First-principles data

MS-B86bl run on tetragonal Co2CuRu (space group P4/mmm), Ag-for-Cu substitution (Ag_Cu), 1 in 8 (remark: doubtful: it includes the strain energy of another functional's geometry) finished: energy of substitution = 1.00 eV
rev-vdW-DF2 run on Ru3CuAl2 (space group P-3m1), (10-10) surface, 14.5 Å film (remark: doubtful: it includes the strain energy of another functional's geometry) finished: surface energy σ = 2.44 J m⁻²
DFT-HSE06 run on monoclinic Ga5N2P2Sb (space group Cm), neutral vacant Ga site (Va_Ga) (site 3 of 5), 30-atom cell finished: DOS near E_F (about ±0.4 eV) = 0.142 states/eV per atom
DFT-r2SCAN run on CoCr2O4 (space group I41/amd), Ga substituting for Co, 1 in 4 (remark: doubtful: two programs disagree under PBEsol) finished: computed energy gap between occupied and unoccupied states = 0.000 eV
DFT-r2SCAN run on trigonal GeSnSr (space group P3m1), In-for-Sn substitution (In_Sn), 1 in 9 finished: a-axis lattice constant = 4.361 angstrom, cell length c = 5.345 angstrom, ⟨d_NN⟩ (dopant site, 3-fold coordination) = 2.751 angstrom, atomic volume change ΔΩ/Ω_0 = -0.264 %
DFT-PBEsol run on wolframite-type O4ScTa, Se-for-Sc substitution (Se_Sc), 1 in 4 finished: total spin moment m_s of the cell = 1 μ_B
DFT-r2SCAN run on orthorhombic Ag2I4Zn (space group Pmn2_1), Li-for-Zn substitution (Li_Zn), 1 in 4 finished: a-axis lattice constant = 8.984 angstrom, lattice constant b = 7.707 angstrom, cell length c = 7.328 angstrom, ⟨d_NN⟩ (dopant site, 4-fold coordination) = 2.745 angstrom, atomic volume change ΔΩ/Ω_0 = -1.003 %
DFT-PBEsol run on orthorhombic Co2Hf3Rh (space group Cmmm), (100) facet, 9.0 Å film finished: workfunction = 3.96 eV